When an extra Br atom in amorphous Ru50Ta50 (in one cell, at the most stable site, with nearby atoms Ru 2.43, Ru 2.56, Ta 2.57, Ru 2.58, Ta 2.72, Ta 2.73 Å away, without zero-point energy) is calculated with r²SCAN (remark: not checked against measurements; a site's energy may be too low, if the glass itself settled; a learned potential made the glass), the solution energy at the most stable site (per atom, from Br2 gas) is 1.44 eV.
We ran DD-PBE0 on HSE06 geometries on the La_Zr-La_Zr associate in zircon-type ZrSiO4 (charge -1, spin 1/2, about Cs symmetry, nucleus: O with 1 Si at 1.60 Å and 2 La at 2.32 to 2.38 Å, 2.9 Å from the atom with the most spin) and found that its isotropic ¹⁷O hyperfine coupling a is -11.1 MHz, its axial ¹⁷O hyperfine coupling b (A∥ = a + 2b) is -18.9 MHz, its quadrupole coupling eQVzz/h of ¹⁷O is 2.45 MHz and its net spin on the atom (in its Voronoi cell) is 0.113 electrons.
When Cd solute in copper dialuminide (CuAl2) (space group No. 140) (chemical-potential range limited by precipitation of the pure elements or by vacancies forming spontaneously, without other compounds as competing phases) is calculated with r²SCAN (remark: this method missed its lab check; this route is in doubt), the equilibrium activation energy of diffusion by Al vacancies, from its most stable site (Cu-rich) is 1.58 eV and the equilibrium activation energy of diffusion by Al vacancies, from its most stable site (Al-rich) is 1.82 eV.
When dangling bond on a silicon atom with two nitrogen and one oxygen nearest neighbors, in the vicinity of the Si2N2O/Si(001) interface (3.4 Å into the amorphous Si2N2O from interface 2, total charge 0, reaction: Si• + HF → Si-F + H) is calculated with r2SCAN+rVV10 (remark: one path at one site in one model; the released atom ends up bonded, not free; an end point may not be fully relaxed; the reactants have a lower arrangement; not checked against measurements), the energy of the initial state relative to the neutral dangling bond alone and HF in the gas is -0.05 eV.
We ran r2SCAN+rVV10 on an isolated slab with 6 metal-atom layers built from bulk P42/nmc ZrO2 in the (101) orientation (indexed using lattice constants 3.6 × 3.6 × 5.2 Å, uncoated, 1 V_O and 2 Zr-site Sm per lateral cell of 45 Å², dopants confined to the second cation plane from the top) (remark: not checked against measurements) and found that its solution energy (taking up bixbyite Sm2O3 and giving off monoclinic ZrO2) is -0.567 eV per Sm and its change on doping in the vacuum-level step (face near the dopants minus far face) is -1.15 eV.
When Al(CH3)3Cl adsorbed on Ni(111) is calculated with rev-vdW-DF2 (remark: this method missed its lab check; a bond is so stretched that an adsorbate may be little more than its pieces), the formation energy (against Al(s), CH4(g), HCl(g) and H2(g)) is -0.78 eV.
When a surface Pt atom (bonded to 9 Pt, and to Cl and Ti of the adsorbate; 0.1 Å above the adsorbate-free surface's top heavy atom; one of 2 alike) beside the adsorbed product of the step TiCl4 → TiCl3* + Cl* on bare Pt(111) (coverage 0.94 per nm²) is calculated with PBEsol ΔSCF on r2SCAN+rVV10 geometries (remark: its lab check passed, but had no case like this; the program warned about the relaxation's electronic state; the product may have lower forms), the core-level Pt 4f7/2 binding energy (from the Fermi level, calibrated to one measured line) is 70.85 eV and the core-level Pt 4f7/2 binding-energy shift (relative to the substrate's own line) is -0.21 eV.
We ran GGA-PBEsol on the band of the bend of OH bonded to Si (one mode per cell) at the reacting site before the step O-H* + SiMe3(NMe2) → O-SiMe3* + HNMe2 on hydroxylated α-quartz SiO2(10-10) with 7.6 vicinal Si–OH per nm² (1.3 nm² surface cell) (remark: not checked against measurements) and found that its infrared intensity (per cell, field normal to the surface) is 18 km/mol.
We ran r2SCAN+rVV10 with HSE06 band edges on a Fe_Al center in Al2SbAs (space group No. 115) (alloy with ordered site occupancies) (remark: such peaks were too low in GaN; this method missed its lab check on levels) and found that its emission peak if radiative (hole capture at charge -1) is 0.80 eV.
When an N vacancy with added F (charge +2; 1.6 Å into the GaN from the interface at the Ga face (0001) of GaN; nearest its centre are F at 0.0 Å, Ga at 2.2 Å and Ga at 2.2 Å) in a stack of Al0.25Ga0.75N/GaN(0001) with the Al0.25Ga0.75N coherently strained to the substrate is calculated with PBEsol on HSE06 geometries (remark: atoms' shifts narrowly missed their lab check; one small model of the interface; the alloy is an ordered stand-in), the initial-state Ga 2p binding-energy shift caused by the defect (mean over 3 atoms 2.2 Å from the defect's centre) is 1.39 eV, the initial-state Ga 2p binding-energy shift caused by the defect (one atom 2.4 Å from the defect's centre) is 1.39 eV, the initial-state N 1s binding-energy shift caused by the defect (one atom 3.1 Å from the defect's centre) is 0.86 eV, the initial-state N 1s binding-energy shift caused by the defect (mean over 9 atoms 3.2 Å from the defect's centre, the lower in value of 2 sorts there) is 0.85 eV, the initial-state N 1s binding-energy shift caused by the defect (one atom 3.2 Å from the defect's centre, the higher in value of 2 sorts there) is 0.90 eV and the initial-state Ga 2p binding-energy shift caused by the defect (one atom 3.2 Å from the defect's centre) is 0.77 eV.
When the etch reaction MgF2(s) + Hdmae(g) → MgF(dmae)(g) + HF(g) (dmae = 2-dimethylaminoethoxide) of MgF2 bulk (space group P42/mnm) is calculated with r2SCAN+rVV10, the overall reaction energy per atom removed is 4.19 eV.
When the gas-phase ligand exchange Ir(hfac)(CO)2 + BH3 → IrH(CO)2 + BH2OC(CF3)(CHC(CF3)(O)) (hfac: hexafluoroacetylacetonate) is calculated with ωB97M-V//ωB97X-D3(BJ), the Eckart tunneling factor at the highest transition state (100 °C) is 1, the Eckart tunneling factor at the highest transition state (200 °C) is 1, the Eckart tunneling factor at the highest transition state (300 °C) is 1 and the Eckart tunneling factor at the highest transition state (400 °C) is 1.
When a single Cl atom inserted into amorphous Ta50Si20N30 (energetically preferred site, mean of the cells) is calculated with r²SCAN (remark: a most stable site has a host atom moved to another place, and a lower one may have been missed; a learned potential made the glass), the distance from Cl to the nearest host atom is 2.49 Å and the coordination number of Cl is 6.7.
When the reaction of [Hf(OH)2(H2O)6]²⁺ with C6H6O2 in water to give [Hf(C6H4O2)(H2O)6]²⁺ and 2 H2O (ligand, in any protonation state: catecholate) is calculated with ωB97M-V/SMD//B3LYP-D4 with 12 explicit outer waters (remark: not checked against measurements, and ωB97M-V/SMD's mean absolute error on binding constants is 2.5 log units), the log10 of the equilibrium constant at 25 °C is 5.3 and the standard Gibbs energy of reaction at 25 °C is -30.1 kJ/mol.
When polar o-ZrO2 co-doped with cation-site Al (6.25%) and anion-site H (3.12%) (0 GPa, Zr30Al2O62H2 quasirandom supercell, single configuration) is calculated with LDA (remark: not checked against measurements), the mean optical permittivity is 5.44.
We ran r2SCAN on HSE06 geometries on Al on Zr's site next to interstitial H in HfZrO4 (space group Pc) (polar orthorhombic phase, Hf and Zr in alternate (001) planes, charge -1, spin 1/2, about C1 symmetry, nucleus: Zr with 7 O at 2.06 to 2.28 Å, 3.47 Å from the atom with the most spin) (remark: hardly checked against measurements for such a metal; this charge is never the stable one; the orbital term is left out, and may be large; the isotropic part lacks core polarization; in a test radical the isotropic part was over 25% off the all-electron value) and found that its axial ⁹¹Zr hyperfine coupling b (A∥ = a + 2b) is -2.10 MHz.
We ran HSE06 on r2SCAN geometries on a Zn atom (neighbours O at 1.91, 1.98 and 2.05 Å; nearest metal In at 3.00 Å; 2.16 Å from the defect) at an O vacancy with one H 4.7 Å away (charge 0; as H on metal; the missing O was bonded to 1 In and 2 Zn; the metals nearest to the vacant site are In at 1.6 Å, Zn at 2.2 Å, Zn at 2.4 Å, Zn at 3.1 Å and Ga at 3.4 Å) in amorphous In-Ga-Zn oxide (In:Ga:Zn = 1:1:2) (remark: a learned potential made the glass; it may ionize in a larger cell; this form is never the stable one in HSE06) and found that its net s spin on the atom (in its PAW sphere) is 0.022 electrons, its net p spin on the atom (in its PAW sphere) is 0.021 electrons and its net d spin on the atom (in its PAW sphere) is 0.010 electrons.
We ran r2SCAN molecular dynamics on one impact of a neutral 50 eV Ar atom on β-Si3N4(0001) slab with 6.0 Si–H groups and 6.0 NH groups per nm² (normally incident, aimed 0.10 Å from H at height 0.6 Å and 0.53 Å from N at depth 0.2 Å, substrate temperature 0 K, depths relative to the highest substrate atom, negative above it) (remark: one trajectory, not a mean) and found that its gain in potential energy (at 24.1 fs) is 16.87 eV, its gain in potential energy (at 31.8 fs) is 18.93 eV, its gain in potential energy (at 97.2 fs) is 28.02 eV, its gain in potential energy (at 151.9 fs) is 21.81 eV, its gain in potential energy (at 185.1 fs) is 20.81 eV and its gain in potential energy (at 232.1 fs) is 18.93 eV.
When B on Ga's site next to Ga on As's site in zinc-blende GaAs (space group F-43m) (charge -1, spin 1/2, about Cs symmetry, nucleus: As with 4 Ga at 2.46 Å, 8.01 Å from the atom with the most spin, mean of 2 alike) is calculated with r2SCAN on HSE06 geometries, the net spin on the atom (in its Voronoi cell) is 0.022 electrons.
When the P_Si-P_Si associate in zircon-type hafnium silicate (charge -1, spin 1/2, about C1 symmetry, nucleus: Hf with 8 O at 2.11 to 2.34 Å, 3.78 Å from the atom with the most spin) is calculated with PBEsol on HSE06 geometries (remark: this charge is never the stable one; the isotropic part lacks core polarization), the isotropic ¹⁷⁷Hf hyperfine coupling a is 14.2 MHz and the axial ¹⁷⁷Hf hyperfine coupling b (A∥ = a + 2b) is 1.45 MHz.
We ran HSE06 on N on O's site next to Zr on La's site in hexagonal La2O3 (space group P-3m1) (charge +1, spin 1/2, on the O site with 6 La at a mean 2.73 Å, about C1 symmetry, nucleus: Zr with 5 O at 2.05 to 2.22 Å and 1 N at 2.34 Å, part of the defect, 2.34 Å from the atom with the most spin) (remark: this charge is never the stable one; the isotropic part lacks core polarization) and found that its axial ⁹¹Zr hyperfine coupling b (A∥ = a + 2b) is -0.55 MHz.
When the silver–vacancy pair moving on the tantalum sublattice in body-centered cubic tantalum (path: the lowest for long-range travel) is calculated with GGA-PBEsol, the migration barrier is 1.02 eV.
When the ALD surface step NH3* + O* → NH2* + OH* on Ru(10-15) with 8.9 nm⁻² of preadsorbed O (supercell area of 1.35 nm²) is calculated with RPBE//rev-vdW-DF2 (remark: not checked against measurements; the layer rearranges into a higher form than its reference, and a lower one may exist; the search may have missed a lower arrangement of the layer), the reaction energy (each species adsorbed separately) is -0.36 eV.
We ran HSE06 on r2SCAN geometries on an O atom (bonded to 2 Ga and 1 Zn; 3.18 Å from the defect) at an O vacancy holding one H (charge +1; as H on metal; the missing O was bonded to 3 Ga; nearest metals Ga at 1.6 Å, Ga at 1.9 Å, Ga at 3.0 Å, Ga at 3.2 Å and Ga at 3.6 Å) in gallium zinc oxide (amorphous, 5 Ga per 1 Zn) (remark: such values missed their lab check; a learned potential made the glass; includes a lasting rearrangement of the glass; the sign means little, as η is near 1) and found that its quadrupole coupling C_Q of ¹⁷O is 5.78 MHz.
When (001) cleavage through a layer of substitutional B on Si sites in molybdenum disilicide (MoSi2) (space group No. 139) (C11b, B areal density 2.44 atoms/nm², i.e. 1 per 4 primitive cells of the cleavage plane, no net charge, cleavage between layers separated by 1.33 Å, symmetric Si termination) is calculated with RPBE on rescaled r2SCAN geometries (remark: not checked against measurements; may be of another magnetic state), the change in the rigid work of separation per B atom (from the pure crystal's) is 0.08 eV, the peak traction (in rigid separation, estimated at r2SCAN's peak opening) is 32.5 GPa and the relative change in the peak traction (from the pure crystal's, estimated at r2SCAN's peak opening) is 0.9 %.
When tetragonal (P42/nmc) HfO2 with Y on 6.25% of the cation sites and compensating vacancies on 1.56% of the O sites (clamped to the polar phase's (111) plane at +2% biaxial strain, in its own lowest orientation, one quasi-random Hf30Y2O63 cell) is calculated with HSE06 on r2SCAN+rVV10 geometries (remark: not checked against measurements; the tetragonal cell is distorted, and is tetragonal only on average), the highest filled level relative to the polar Pca21 film's (aligned at the anions) is -0.04 eV and the lowest empty level relative to the polar Pca21 film's (aligned at the anions) is 0.89 eV.
We ran r²SCAN on vacancy-mediated migration of zirconium in niobium disilicide (NbSi2) (space group No. 180) (substituting for Nb, as a complex with a vacant Nb site) (remark: this method missed its lab check; an upper bound) and found that its activation energy of diffusion at a fixed vacancy concentration is 4.74 eV.
We ran r²SCAN on a Ga atom (bonded to 5 O at 1.86 to 1.96 Å) in indium gallium oxide (amorphous, 1 In per 2 Ga) (pristine structure from quench run 8) (remark: such values missed their lab check; a learned potential made the glass) and found that its quadrupole coupling C_Q of ⁷¹Ga is 16.8 MHz and its field-gradient asymmetry η is 0.36.
When the aqueous cleavage of the Si-O bond of Si(C2H5)(CH3)2-OSiH3 (a cluster model of a silylated oxide or low-k film) by water (3 further explicit waters, in pure water, direct path with no adduct) is calculated with ωB97M-V/C-PCM//B3LYP-D4 (remark: this method missed its lab check), the Gibbs energy barrier at 25 °C (largest rise from the reactants or any minimum reached first) is 157.9 kJ/mol and the log10 of the Eyring rate per bond in s⁻¹ (25 °C, in pure water) is -14.9.
We ran HSE06 on r2SCAN geometries on an In atom (bonded to 6 O; to 5 O without the defect; 3.91 Å from the defect) at an O vacancy holding one H (charge -1; as H on metal; the missing O was bonded to 2 In and 1 Ga; nearest metals Ga at 1.6 Å, In at 1.6 Å, In at 2.8 Å, Ga at 3.2 Å and Zn at 3.5 Å) in amorphous In-Ga-Zn oxide (In:Ga:Zn = 2:1:2) (remark: such values missed their lab check, which had only other elements; a learned potential made the glass; it may ionize in a larger cell; metals trap two of the electrons, and in HSE06 such forms are almost never as stable as charge +1) and found that its quadrupole coupling C_Q of ¹¹⁵In is 192 MHz.
When a PKA on the As sublattice of aluminum arsenide (AlAs) (space group No. 216) (T = 0 K, 144 atoms, CN = 4 (Al), initial velocity along [0.17 -1 0.01], 48° off the PKA→bonded neighbor vector, impact parameter b = 1.6 Å to Al 4.4 Å ahead) is calculated with r2SCAN molecular dynamics, the greatest kinetic energy of any other atom (after a recoil of 17.2 eV) is 1.7 eV.
We ran HISS on C on O's site with added H near the interface of amorphous HfO2 on amorphous InGaZn4O7 (3.7 Å into the amorphous InGaZn4O7 from interface 1) (remark: one site in one model; one charge is only metastable; the glass itself may hold the carrier; the passivant doesn't stay bonded at the defect; includes a wider rearrangement of the stack; an unsure charge correction; the same calculation in HSE06 missed its lab check) and found that its transition level above valence band of amorphous InGaZn4O7 (+7/+5) is -0.15 eV and its transition level above valence band of amorphous InGaZn4O7 (+5/+3) is 3.93 eV.